First-principles data

With r2SCAN+rVV10, we obtain for the AcSi2 (111) surface [#131] a surface energy of 0.9 J/m2.